Compound & System & Functional & Remark & Result \\
\hline
hydroxylated monoclinic ZrO2(-111), with 2.3 terminal OH, 2.3 bridging OH and 2.3 H2O per nm² & N atom (in C9H24HfN3; bonded to 2 C and Hf, and to Zr of the surface) of the adsorbed product of the step O-H* + Hf(NEtMe)4 → O-Hf(NEtMe)3* + HNEtMe, coverage 0.75 per nm² & r2SCAN ΔSCF on r2SCAN+rVV10 geometries & not checked against measurements; the product may have lower forms & XPS chemical shift of N 1s referenced to N bonded to 2 C and one Hf in TEMAHf vapor -0.27 eV; initial-state contribution to the N 1s core-level shift relative to N bonded to 2 C and Hf in gas-phase Hf(NEtMe)4 0.81 eV; N 1s core-level shift (final-state part only) vs. N bonded to 2 C and Hf in gas-phase tetrakis(ethylmethylamino)hafnium -1.08 eV \\
symmetrically dimerized bare diamond(100)(2×1) surface & N atom (in C8H23HfN4; bonded to 2 C and Hf; N-C 1.45 Å, N-Hf 2.03 Å) of reacted Hf(NMe2)4 (split into C8H23HfN4 (on C) and H (on C)), surface coverage 0.99 nm⁻² & PBEsol ΔSCF on r2SCAN+rVV10 geometries & not checked against measurements; other products may be lower & shift of the nitrogen 1s binding energy from that of nitrogen bonded to 2 C and one Hf in tetrakis(dimethylamino)hafnium vapour 0.40 eV \\
α-cristobalite SiO2(101) slab terminated by 2.4 Me3SiO and 2.4 OH groups per nm² of surface & N atom (in a molecule with no bond to the surface; bonded to H and 2 C) of intact adsorbed imidazole, surface coverage 0.61 nm⁻² & HSE06 ΔSCF on r2SCAN+rVV10 geometries & not checked against measurements; one of several forms of this termination & core-level N 1s binding-energy shift (relative to N bonded to H and 2 C in gaseous imidazole) -0.75 eV \\
amorphous HfO2 with 6.7 F per nm² & N atom (bonded to N and O) of intact adsorbed N2O, coverage 0.84 per nm² & r2SCAN ΔSCF on r2SCAN+rVV10 geometries & not checked against measurements; one small patch, and a learned potential made the glass; the surface is metastable, as it has a lower form; less sure, as electrons probably drifted into a level that the hole pulls down & core-level N 1s binding-energy shift (relative to N bonded to N and O in gaseous N2O) -0.50 eV; final-state (screening) part of the N 1s shift (relative to N bonded to N and O in gaseous N2O) -1.62 eV \\